the K2Cu3Se3 (11-21) surface in P63/mcm, no. 193 was studied in r2SCAN+rVV10, where its surface formation energy equals 0.3 J/m^2.
Within r²SCAN, Cs4BaSr3Sb3AsO12 in R3, no. 146 (temperature: 300) is found to have a r2SCAN Boltzmann-transport lattice thermal conductivity κ_l along the best-conducting direction at 300 K of 0.39 W/m·K, a κ_L (avg., isotopically pure, 300 K, r2SCAN-BTE) of 0.38 W/m·K, a four-phonon (4ph) share of scattering among the phonons responsible for heat transport at 300 K from the Peierls–Boltzmann equation in r2SCAN of 17.4 %, a mean free path above which phonons carry half of the heat at 300 K (Boltzmann transport, r²SCAN) of 8.2 nm, a κ_L along a at 300 K (BTE, r2SCAN) of 0.39 W/m·K and a phonon thermal conductivity along b at 300 K from r²SCAN Boltzmann transport calculations of 0.39 W/m·K.
Within r2SCAN+rVV10, the (0001) surface of Pb4TeF6 in R-3m is found to have a surface formation energy of 0.4 J/m^2.
Within GGA-PBEsol, YPt3O6 in Cmmm, no. 65 is found to have a bulk modulus B_0 of 214 GPa.
Within r2SCAN+rVV10, ReSeS in P-1, no. 2 (temperature: 300) is found to have a largest principal value of the lattice thermal conductivity tensor at 300 K from r²SCAN with van der Waals interactions of 46.4 W/m·K, a κ_L (avg., isotopically pure, 300 K, r2SCAN-BTE) of 29.11 W/m·K, a four-phonon (4ph) share of scattering among the phonons responsible for heat transport at 300 K from the Peierls–Boltzmann equation in r2SCAN of 1.0 %, a mean free path above which phonons carry half of the heat at 300 K (Boltzmann transport, r²SCAN) of 158.6 nm, a κ_L along a at 300 K (BTE, r2SCAN) of 45.62 W/m·K and a phonon thermal conductivity along b at 300 K from r²SCAN Boltzmann transport calculations of 38.07 W/m·K.
Within HSE06 with spin-orbit coupling, Na8Pd4TeS7 in P1, no. 1 is found to have a proportion of conduction band edge spin polarization along one axis, HSE06 hybrid functional of 88 %, a HSE06 spin splitting at the conduction band minimum of 0.000 meV, an energy gap E_g from the HSE06 hybrid functional with spin–orbit interaction of 1.78 eV, a single-axis spin fraction at the valence band edge in HSE06 of 78 %, a HSE06 spin splitting at the valence band maximum of 0.000 meV and a linear-in-k spin-splitting parameter of the valence band edge from HSE06 of 0.08 eV Å.
Within r²SCAN, AgUS3 in R-3 is found to have a formation energy per atom of -1.1 eV per atom.
L12 PdCu3 was studied in GGA-PBEsol, where its volumetric mass density equals 10.11 g/cm³, its energy relative to the most stable decomposition products equals -11 meV per atom and its density of states at the Fermi level equals 0.40 per eV per atom.
KO2 in C2/c, no. 15 was studied in HSE06+D3, where its theoretical band gap equals 2.4 eV.
CaSi4C4 in R-3m, no. 166 was studied in r²SCAN, where its theoretical band gap equals 0.3 eV.
Ba3Rh3Al2 in P-62m, no. 189 was studied in vdW-DF3-opt2, where its volumetric mass density equals 5.90 g/cm³ and its density of states at the Fermi level equals 0.808 per eV per atom.
GeSiHI in P3m1, no. 156 (donors: 10, acceptors: 10, bias: 0.3) was studied in HSE06 with spin-orbit coupling, where its theoretical E_g^dir − E_g equals 0.04 eV and its electron density-of-states effective mass on the n side equals 0.47 m_0.
Within r2SCAN+rVV10, NH4In4IBr4 in P-4, no. 81 is found to have a pressure dependence of the mean index of refraction d⟨n⟩/dP of 96.18 10⁻³ per GPa, a largest stress-optical coefficient of 118.28 per TPa, a largest longitudinal-mode acousto-optic figure of merit of 593.86 10⁻¹⁵ s³/kg and a max. Brillouin FOM (n⁷p²/ρv) of 3165 10⁻⁹ m² s/kg.
Within HSE, BeSiO3 in Ibam, no. 72 (temperature: 300, grain: 20) is found to have a component of the lattice thermal conductivity tensor along c at 300 K (DFT-HSE06, BTE) of 30.39 W/m·K.
the LaY3Rh3PtSbTe3 (11-20) surface in P63mc, no. 186 was studied in r2SCAN+rVV10, where its ionization potential equals 3.5 eV.
Within r²SCAN, Tm3Mg11 in Immm, no. 71 is found to have a volumetric mass density of 3.73 g/cm³ and a density of states at the Fermi level of 0.60 per eV per atom.